Computed values

- HgZnS2, (11-20) film, about 8 Å thick (on the ordered crystal's own axes): MS-B86bl calculated direct gap Eg,dir 1.690 eV
- BaSiSe3(001) [C2/m], 10.7 Å film: hybrid DFT (HSE06) calculated direct gap Eg,dir 3.252 eV